Simulation summary

a Ge dangling bond (backed by two Ge and one O) with added H near the interface of SiO2 on Ge(001), 0.6 Å into the Ge from interface 1 by DFT-r2SCAN (remark: one site in one model; a lower structure may be missing; not checked against measurements) => passivation reaction energy (negative if exothermic) exchanging atoms with H2 molecules (Fermi level at mid-gap of Ge) -0.50 eV
V_O with 2 added H near the a-Al2O3/a-InGaZn4O7 interface, 1.0 Å into the amorphous InGaZn4O7 from interface 1 by DFT-HSE06 (remark: one site in one model; a lower structure may be missing; the passivant doesn't stay bonded at the defect; not checked against measurements) => passivation reaction energy (negative if exothermic) exchanging atoms with H2 molecules (Fermi level at mid-gap of amorphous InGaZn4O7) -2.83 eV
O vacancy with added H near the amorphous SiO2/amorphous InGaZnO4 interface (model 2), 0.4 Å into the amorphous SiO2 from interface 1 by DFT-r2SCAN (remark: one site in one model; includes a wider rearrangement of the stack; the passivant doesn't stay bonded at the defect; an unsure charge correction; its depth differs with its charge; not checked against measurements) => passivation reaction energy (negative if exothermic) exchanging atoms with H2 molecules (Fermi level at mid-gap of amorphous InGaZnO4) -2.13 eV
V_O with 2 added H near the a-Al2O3/a-InGa3Zn2O8 interface, 0.4 Å into the amorphous Al2O3 from interface 2 by DFT-r2SCAN (remark: one site in one model; includes a wider rearrangement of the stack; a lower structure may be missing; the passivant doesn't stay bonded at the defect; an unsure charge correction; not checked against measurements) => passivation reaction energy (negative if exothermic) exchanging atoms with H2 molecules (Fermi level at mid-gap of amorphous InGa3Zn2O8) -2.18 eV
an O dangling bond (backed by one Si) with added H near the interface of SiO2 on Si(001) (model 2), 3.8 Å into the amorphous SiO2 from interface 2 by HISS (remark: one site in one model; its depth differs with its charge; a lower structure may be missing; the same calculation in HSE06 missed its lab check) => passivation reaction energy (negative if exothermic) exchanging atoms with H2 molecules (Fermi level at mid-gap of Si) -2.42 eV
a Ga dangling bond (backed by two As and one O) with added H near the interface of Al2O3 on cation-terminated In0.5Ga0.5As(001), 0.3 Å into the In0.5Ga0.5As from interface 2, the lower cation-terminated (001) face of In0.5Ga0.5As against Al2O3 by DFT-r2SCAN (remark: one site in one model; a lower structure may be missing; not checked against measurements) => passivation reaction energy (negative if exothermic) exchanging atoms with H2 molecules (Fermi level at mid-gap of In0.5Ga0.5As) 0.08 eV
N dangling bond (backed by three Ga) with added H near the interface of SiO2 on the polar faces of GaN, 1.1 Å into the GaN from interface 2, the N face, (000-1), of GaN against SiO2 by DFT-HSE06 (remark: one site in one model; a lower structure may be missing; not checked against measurements) => passivation reaction energy (negative if exothermic) exchanging atoms with H2 molecules (Fermi level at mid-gap of GaN) -2.73 eV
Zn vacancy decorated with 2 H near the a-HfO2/a-InGaZn4O7 heterointerface, 2.2 Å into the amorphous InGaZn4O7 from interface 1 by DFT-r2SCAN (remark: one site in one model; includes a wider rearrangement of the stack; not checked against measurements) => passivation reaction energy (negative if exothermic) exchanging atoms with H2 molecules (Fermi level at mid-gap of amorphous InGaZn4O7) -3.62 eV
a Si vacancy with added 4 H near the interface of SiO2 on the polar faces of 4H-SiC, 3.2 Å into the 4H-SiC from interface 1, the Si face, (0001), of 4H-SiC against SiO2 by DFT-HSE06 (remark: one site in one model; the defect moves or rebonds away from this site; not checked against measurements) => passivation reaction energy (negative if exothermic) exchanging atoms with H2 molecules (Fermi level at mid-gap of 4H-SiC) -6.45 eV
Ga dangling bond (backed by three As) with added H near the interface of HfO2 on GaAs(110), 0.9 Å into the GaAs from interface 2, the lower (110) face of GaAs against HfO2 by HISS (remark: one site in one model; a lower structure may be missing; not checked against measurements) => passivation reaction energy (negative if exothermic) exchanging atoms with H2 molecules (Fermi level at mid-gap of GaAs) -0.38 eV
an O vacancy with added H near the interface of amorphous HfO2 on amorphous In3GaZn2O8, 1.2 Å into the amorphous In3GaZn2O8 from interface 1 by DFT-r2SCAN (remark: one site in one model; the defect moves or rebonds away from this site; a lower structure may be missing; the passivant doesn't stay bonded at the defect; not checked against measurements) => passivation reaction energy (negative if exothermic) exchanging atoms with H2 molecules (Fermi level at mid-gap of amorphous In3GaZn2O8) 0.27 eV
Si vacancy with added 2 H near the interface of HfO2/SiO2 on Si0.75Ge0.25(001) strained to Si, 3.1 Å into the Si0.75Ge0.25 from interface 1, the upper (001) face of Si0.75Ge0.25 against SiO2 by HISS (remark: one site in one model; the defect moves or rebonds away from this site; an unsure charge correction; not checked against measurements) => passivation reaction energy (negative if exothermic) exchanging atoms with H2 molecules (Fermi level at mid-gap of Si0.75Ge0.25) 1.34 eV